Calculated properties

r²SCAN+rVV10 run on KTlIn2Cl4 (P2/m) finished: atomic volume = 31.5 Å3/atom
r²SCAN+rVV10 run on La4AuAsSe2 (P2/m) finished: atomic volume = 29.0 Å3/atom